VCuBr2F [P2/m] by DFT-r2SCAN => ΔH_f -1.29 eV per atom
SnGeS2 [Pm] by rVV10 => ΔH_f -0.48 eV per atom
Zn2SnSiO6 [R3] by SevenNet-l3i5 (machine-learned potential) => ΔH_f -1.78 eV per atom
NaLaHf2O6 [P4/mmm] by DFT-PBE => ΔH_f -3.27 eV per atom
Mg3S2Se [I-4m2] by PET-OMat-S (machine-learned potential) => ΔH_f -1.36 eV per atom
La2ZnZrO6 [Fm-3m] by MACE-MPA-0+D3(BJ) (machine-learned potential) => ΔH_f -3.02 eV per atom
Ru2RhNiAl4 [R-3m] by PET-OMat-S (machine-learned potential) => ΔH_f -0.80 eV per atom
RuNi3Si4 [Pm] by DFT (LDA) (remark: doubtful: it includes the strain energy of another functional's geometry) => ΔH_f -0.61 eV per atom